amorphous SiO2 with 4.1 OH per nm², reaction O-H* + Mo(cht)(CO)3 → O-Mo(CO)3(cht·H)* (Mo(cht)(CO)3 = tricarbonyl(cycloheptatriene)molybdenum) at a full inhibitor layer of bis(dimethylamino)dimethylsilane (bound by SiMe2(NMe2)2 + H* → SiC4H12N* + C2H7N; 2.1 per nm²), 1.45 nm² cell, gas at 10 Pa / transition-state theory on r²SCAN+rVV10 (remark: not checked against measurements; one patch of a glass that a learned potential made; the slab has a lower form; with estimated vibrations) / log10 of the prefactor of the reaction from the adsorbed state in s⁻¹ at 250 °C 12.6 / log10[k(250 °C)/s⁻¹] for the adsorbed precursor state reacting -2.8
amorphous Nb₂O₅ network, reaction Nb-O + H2O → Nb-OH + H-O of one molecule with one Nb-O bond, at one 3.99 Å bond picked for a low transition state, with the attacked Nb bonded to 6 O, and the leaving O to 2 Nb at angles of 55° and 167° to the bond / rev-vdW-DF2 on r²SCAN+rVV10 geometries (remark: the same calculation in r2SCAN+rVV10 missed its lab check on reaction energies; a learned potential made the glass; other bonds change too; the search is unsure in glasses with a metal; the molecule splits at another bond first; the attacked bond doesn't fully break; counted from a lower form of the glass) / reaction energy ΔE referenced to the isolated molecule and the bare glass, negative if favorable -0.81 eV
amorphous form of InGaZnO₄, O atom (bonded to 2 In and 2 Ga; 2.61 Å from the defect) at an O vacancy holding one H (charge +1; as H on metal; the missing O was bonded to 1 In, 1 Ga and 1 Zn; nearest metals Ga at 2.0 Å, In at 2.3 Å, Zn at 2.5 Å, Ga at 2.8 Å and Ga at 3.2 Å) / LAK on r²SCAN geometries (remark: such values missed their lab check; a learned potential made the glass) / ¹⁷O QCC (C_Q) 2.38 MHz
cubic perovskite strontium titanium oxide, Cu_Ti / G₀W₀@r²SCAN + r²SCAN relaxation energies (remark: less sure for a partly filled d or f shell; the host's gap is unsure; a doubtful quasiparticle; not converged with the cell's size; not checked against measurements) / E(2−/3−) - E_VBM 3.61 eV
SiO₂ (amorphous, Si:OH = 6:1, model formula Si₃₆O₇₅H₆), reaction Si-OH + H2 → Si-H + H2O of one molecule with one Si-OH bond, at one 1.62 Å bond picked for a low transition state, with the attacked Si bonded to 4 O, and the leaving O to 1 H and 1 Si at an angle of 114° to the bond, before the molecule comes / r²SCAN+rVV10 (remark: the glass is a bond-switching model) / net charge on the attacked Si by Bader partitioning 3.25 e / Bader charge on the leaving O atom -1.46 e
a free-standing (-111) film of 3 cation layers cut from monoclinic (P21/c) Hf0.5Zr0.5O2, Hf and Zr in alternate planes, with 4 H2O taken up on each face per 44 Å² cell / r²SCAN+rVV10 (remark: not checked against measurements) / avg. M–OH bond length (surface OH, bound to 2 cations) 2.18 Å / mean net Bader charge of OH bridging 2 cations at the surface -0.69 e / mean q_Bader of H₂O at the surface (cation coordination number 0) -0.01 e / mean H₂O–cation bond distance for surface H₂O with 1 cation neighbour 2.33 Å / net Bader charge averaged over surface H₂O units each bonded to 1 metal ion 0.01 e
native copper oxide modeled as Cu₂O(100) with 5.6 bridging OH nm⁻², tetraisopropoxohafnium adsorbed, 1.43 nm² cell / transition-state theory on optB88-vdW//r²SCAN+rVV10 (remark: not checked against measurements; crowded by its periodic images; includes a rearrangement of the surface) / Arrhenius activation energy for molecular desorption (250 °C) 1.72 eV / log10 k_des (k_des in s⁻¹) for desorption of the intact molecule at 150 °C 2.0 / log10 k_des (k_des in s⁻¹) for desorption of the intact molecule at 250 °C 6.0 / log10 k_des (k_des in s⁻¹) for desorption of the intact molecule at 350 °C 8.6 / log10 k_des (k_des in s⁻¹) for desorption of the intact molecule at 450 °C 10.5
thermal ALD of Mo on Mo(110) using Cp2MoH2 followed by O₃, doses: 10 Pa for 2 s then 100 Pa for 10 s, with 5 s purges / a mean-field microkinetic model on optB88-vdW//rev-vdW-DF2 (worse than guessing on published processes) (remark: this model missed its lab check; the model has no sink for the precursor's carbon, so any that stays limits growth; saturation is unsure, as dense layers rebuild the surface; self-limited growth, with solid MoO2 favoured) / net Mo gain per ALD cycle at a substrate temperature of 200 °C 1.7 atoms/nm² / net Mo gain per ALD cycle at a substrate temperature of 300 °C 1.6 atoms/nm²